Computed values

clean Mo(110) surface, surface Mo atom (bonded to 10 Mo, and to 3 C and Co of the adsorbate; 0.5 Å above the adsorbate-free surface's top heavy atom) beside intact adsorbed dicobalt hexacarbonyl tert-butylacetylene, coverage 0.65 per nm² by r2SCAN on r2SCAN+rVV10 geometries (remark: partly dissociated, with a bond stretched by over 18%) => ground-state q_Bader(Mo) 0.83 e, Bader charge on core-ionised Mo, counting the hole's positive charge 0.35 e